Calculated properties

Q: What does scalar-relativistic Hartree-Fock give for the Cl–I pair (neutral atoms, isolated) (lowest potential curve found, separated-atom asymptote set to zero) (remark: not checked against measurements)?
A: The E_int at R = 2 Å is 0.510 eV and the E_int at R = 2.2 Å is -0.725 eV.